First-principles data

Within HSE, Al1 Cu1 O6 Ti2 [R3] (-3% strain along the [1-100] axis, no transverse cell relaxation) is found to have a computed band gap of 2.11 eV.
Within GFN1-xTB (tight binding), Mo1 S2 Se2 W1 [P3m1] is found to have a volume of 18.1 Å³/atom.